Simulation summary

Mo₂SSe₂Te in P3m1, trigonal by MACE-MPA-0+D3(BJ) (machine-learned potential) → lowest Γ-point phonon frequency excluding acoustic modes (imaginary reported as negative) 17.93 cm^-1
In2GaSb2As in Imm2 by MACE-MPA-0 (machine-learned potential) → lowest Γ-point phonon frequency excluding acoustic modes (imaginary reported as negative) 46.24 cm^-1
TiNb₄N₅ in Immm, orthorhombic by PET-MAD-S 1.6 (machine-learned potential) → lowest Γ-point phonon frequency excluding acoustic modes (imaginary reported as negative) -34.12 cm^-1
PtMgPb in Imma, orthorhombic by PET-OMAD-S (machine-learned potential) → lowest Γ-point phonon frequency excluding acoustic modes (imaginary reported as negative) -41.27 cm^-1
InP, +2% (001) biaxial strain by GFN1-xTB (tight binding) → lowest Γ-point phonon frequency excluding acoustic modes (imaginary reported as negative) 322.0 cm^-1
Fe7Co in Immm by MEAM (force field) → lowest Γ-point phonon frequency excluding acoustic modes (imaginary reported as negative) 70.15 cm^-1
β-Sn in I4₁/amd, tetragonal, +2% (001) biaxial strain by GFN1-xTB (tight binding) → lowest Γ-point phonon frequency excluding acoustic modes (imaginary reported as negative) -53.60 cm^-1
LuScNi₄O₈ in C2/m, monoclinic by PET-OMat-S (machine-learned potential) → lowest Γ-point phonon frequency excluding acoustic modes (imaginary reported as negative) -58.14 cm^-1
H₂MnO₂, sheet, under an in-plane biaxial strain of +2% by MACE-MPA-0 (machine-learned potential) → lowest Γ-point phonon frequency excluding acoustic modes (imaginary reported as negative) 230.6 cm^-1
Y6AlGaN8 in C2/m by PET-OMAD-S (machine-learned potential) → lowest Γ-point phonon frequency excluding acoustic modes (imaginary reported as negative) 67.61 cm^-1
TiW in Cmmm, orthorhombic, +1% (010) biaxial strain by PET-OMAD-S (machine-learned potential) → lowest Γ-point phonon frequency excluding acoustic modes (imaginary reported as negative) 126.1 cm^-1
CsNaF₂ in P4/mmm, tetragonal by PBE → lowest Γ-point phonon frequency excluding acoustic modes (imaginary reported as negative) -163.5 cm^-1, average electronic part of the relative permittivity 2.123
ferroelectric LiNbO₃ by MACE-MPA-0 (machine-learned potential) → lowest Γ-point phonon frequency excluding acoustic modes (imaginary reported as negative) 128.6 cm^-1
Cd₂AsCl in P3m1, trigonal by PBE+D3(BJ) → lowest Γ-point phonon frequency excluding acoustic modes (imaginary reported as negative) 20.61 cm^-1
Pb₂ZrSnO₆ in I4/m, tetragonal by SevenNet-0 (machine-learned potential) → lowest Γ-point phonon frequency excluding acoustic modes (imaginary reported as negative) -84.03 cm^-1
TiCo₂Hg in Fm3̄m, cubic by PBEsol → lowest Γ-point phonon frequency excluding acoustic modes (imaginary reported as negative) 195.4 cm^-1